[r²SCAN] GdFeNi₂ (R3̄m): modulus of elasticity in shear = 63 GPa, Young's modulus = 162 GPa